Computed values

| Crystal | System | Theory | Remark | Core-level Ir 4f7/2 binding energy (from the Fermi level, calibrated to one measured line) [eV] | Core-level Ir 4f7/2 binding-energy shift (relative to the substrate's own line) [eV] | Initial-state part of the Ir 4f7/2 shift (relative to the substrate's own line) [eV] | Final-state (screening) part of the Ir 4f7/2 shift (relative to the substrate's own line) [eV] |
|---|---|---|---|---|---|---|---|
| 0.25 ML O(fcc)/Ir(111)-(2×2) | surface Ir atom (bonded to 9 Ir, and to F of the adsorbate; 1.2 Å below the adsorbate-free surface's top heavy atom) beside reacted CF2 (split into CF (on Ir and O) and F (on Ir)), surface coverage 0.98 nm⁻² | r2SCAN ΔSCF on r2SCAN+rVV10 geometries | its lab check passed, but had no case like this; other products may be lower | 60.79 | -0.02 | -0.02 | 0.00 |